{"compound": "Pt₄Cd₃Al", "space_group": "I4/mmm", "method": "optPBE-vdW", "formation energy from the elements [eV per atom]": -0.46}
{"compound": "InGa₂Se₃", "space_group": "C2/m", "method": "optPBE-vdW", "formation energy from the elements [eV per atom]": -0.53}
{"compound": "HfZrSe₂Te₂", "space_group": "Cm", "method": "HSE06+D3(BJ)", "remark": "doubtful: it includes the strain energy of another functional's geometry", "formation energy from the elements [eV per atom]": -1.26}
{"compound": "SnMn₂F₆", "space_group": "P-31m", "method": "PBEsol", "formation energy from the elements [eV per atom]": -2.24}
{"compound": "LaF3", "space_group": "P63/mmc", "method": "LAK", "remark": "doubtful: it includes the strain energy of another functional's geometry", "formation energy from the elements [eV per atom]": -4.67, "experiment": "LaF3 (P-3c1): formation enthalpy -405 kcal/mol (298 K)"}
{"compound": "MgGd₃O", "space_group": "R-3m", "method": "HSE06", "formation energy from the elements [eV per atom]": -1.14}
{"compound": "Ni6AlGaSi4", "space_group": "P6/mmm", "method": "LDA", "remark": "doubtful: it includes the strain energy of another functional's geometry", "formation energy from the elements [eV per atom]": -0.52}
{"compound": "Cr₂NiSn₃", "space_group": "Cmmm", "method": "BEEF-vdW", "formation energy from the elements [eV per atom]": 0.13}
{"compound": "In₂GeO", "space_group": "I-42d", "method": "PBEsol", "formation energy from the elements [eV per atom]": -0.47}
{"compound": "Sn₂Si₂CGe₃", "space_group": "Cmm2", "method": "MS-PBEl", "remark": "doubtful: it includes the strain energy of another functional's geometry", "formation energy from the elements [eV per atom]": 0.35}
{"compound": "TiNbZn₄", "space_group": "F-43m", "method": "HSE06", "remark": "doubtful: it includes the strain energy of another functional's geometry", "formation energy from the elements [eV per atom]": -0.11}
{"compound": "NbZrW₂C₄", "space_group": "Imma", "system": "Imma order with 62% unlike pairs", "method": "HSE06", "remark": "doubtful: it includes the strain energy of another functional's geometry", "formation energy from the elements [eV per atom]": -0.29}
{"compound": "LaSiO", "space_group": "R-3m", "method": "optB88-vdW", "formation energy from the elements [eV per atom]": -2.31}
{"compound": "V5MoC4", "space_group": "P4/m", "method": "RPA@r²SCAN", "formation energy from the elements [eV per atom]": -0.28}
{"compound": "Cd₂SnSiP₄", "space_group": "I-4", "method": "HSE06", "formation energy from the elements [eV per atom]": -0.20}
{"compound": "VTaSiC₃", "space_group": "P3m1", "method": "PBEsol", "formation energy from the elements [eV per atom]": 0.10}
{"compound": "Hf2Co2SiGe3", "space_group": "Amm2", "method": "HSE06", "formation energy from the elements [eV per atom]": -0.29}
{"compound": "Sc₅Ag₄Tl", "space_group": "P4/mmm", "method": "HSE06", "formation energy from the elements [eV per atom]": -0.31}
{"compound": "MoGa6", "space_group": "Fm-3m", "method": "LDA", "formation energy from the elements [eV per atom]": 0.04}
{"compound": "NpCo₂", "space_group": "R-3m", "method": "LDA", "formation energy from the elements [eV per atom]": -0.03}
{"compound": "ScSn₂TaO₆", "space_group": "Fm-3m", "method": "SevenNet-0 (machine-learned potential)", "formation energy from the elements [eV per atom]": -2.27}
{"compound": "LuNi₂Ge₂", "space_group": "I4/mmm", "method": "r²SCAN", "formation energy from the elements [eV per atom]": -0.67}
{"compound": "Zn₂SeTe", "space_group": "P3m1", "method": "PET-OMAD-S (machine-learned potential)", "formation energy from the elements [eV per atom]": -0.51}
{"compound": "K2MoOCl5", "space_group": "I4mm", "method": "HSE06", "remark": "doubtful: it includes the strain energy of another functional's geometry", "formation energy from the elements [eV per atom]": -1.65}
{"compound": "Sn5Te7", "space_group": "P-3m1", "method": "MACE-MPA-0 (machine-learned potential)", "remark": "doubtful: it includes the strain energy of another functional's geometry", "formation energy from the elements [eV per atom]": -0.25}
{"compound": "Cr₃Te₄", "space_group": "R-3", "method": "PBEsol", "formation energy from the elements [eV per atom]": -0.14}
{"compound": "Sc₄S₂SeTe₃", "space_group": "Imm2", "method": "BEEF-vdW", "formation energy from the elements [eV per atom]": -1.14}
{"compound": "Fe5PdNi6", "space_group": "Immm", "method": "PBEsol", "formation energy from the elements [eV per atom]": -0.04}
{"compound": "WTa₅Al₂", "space_group": "P-4m2", "method": "r²SCAN+D3(BJ)", "remark": "doubtful: it includes the strain energy of another functional's geometry", "formation energy from the elements [eV per atom]": -0.13}
{"compound": "SrC₂", "space_group": "P-1", "system": "started as P-1 (form 2)", "method": "PBEsol", "formation energy from the elements [eV per atom]": 0.08, "experiment": "SrC2 (tetragonal, I4/mmm): formation enthalpy -75 kJ/mol (298.15 K)"}
{"compound": "Zr₄ZnCdC₂", "space_group": "P-6m2", "method": "r²SCAN-L", "remark": "doubtful: it includes the strain energy of another functional's geometry", "formation energy from the elements [eV per atom]": -0.60}
{"compound": "HfSe₂", "space_group": "Pnma", "method": "RPA@r²SCAN", "formation energy from the elements [eV per atom]": -1.26}